Calculated properties

Task: estimate the ωB97M-V/SMD//B3LYP-D4 with 12 explicit outer waters result for the monocation [CeF₂(H₂O)₆]⁺ in water solution (dodecahedral, doublet).
Answer: total intrinsic atomic orbital charge on the outer waters 0.29 e

Task: estimate the ωB97M-V/SMD//B3LYP-D4 with 12 explicit outer waters result for the monocation [CoCl(OH)(H₂O)₄]⁺ in water solution (octahedral, singlet) (remark: a species may have a lower form).
Answer: total intrinsic atomic orbital charge on the outer waters 0.41 e

Task: estimate the ωB97M-V/SMD//B3LYP-D4 with 12 explicit outer waters result for the monocation [InF(OH)(H₂O)₄]⁺ in water solution (octahedral, singlet).
Answer: total intrinsic atomic orbital charge on the outer waters 0.42 e

Task: estimate the ωB97M-V/SMD//B3LYP-D4 with 12 explicit outer waters result for aqueous [Cu(H2PO4)(H2O)4]⁺ (square pyramidal, doublet, ligand bound by 1 phosphoryl O, protonated at phosphoryl O ×2; ligand, in any protonation state: phosphate).
Answer: total intrinsic atomic orbital charge on the outer waters 0.47 e

Q: What does ωB97M-V/SMD//B3LYP-D4 with 12 explicit outer waters give for the monocation [Pt(CH₃N₅)(OH)(H₂O)₂]⁺ in water solution (square planar, singlet, ligand bound by 1 ring N, protonated at ring N; ligand, in any protonation state: 5-aminotetrazolate)?
A: The total intrinsic atomic orbital charge on the outer waters is 0.31 e.

Task: estimate the ωB97M-V/SMD//B3LYP-D4 with 12 explicit outer waters result for [Ti(C₂H₄NO₂)₂(OH)₂](aq) (octahedral, singlet, ligand bound by 2 amine N and 2 carboxyl O; ligand, in any protonation state: glycinate).
Answer: total intrinsic atomic orbital charge on the outer waters 0.02 e

Task: estimate the ωB97M-V/SMD//B3LYP-D4 with 12 explicit outer waters result for the [In(C₃H₃NS)(H₂O)₅]³⁺ complex in water (octahedral, singlet, ligand bound by 1 ring N; ligand, in any protonation state: thiazole).
Answer: total intrinsic atomic orbital charge on the outer waters 0.76 e

Q: What does ωB97M-V/SMD//B3LYP-D4 with 12 explicit outer waters give for [Co(C₃H₄N₂)(H₂O)₅]²⁺(aq) (octahedral, quartet, ligand bound by 1 ring N, protonated at ring N; ligand, in any protonation state: imidazole)?
A: The total intrinsic atomic orbital charge on the outer waters is 0.48 e.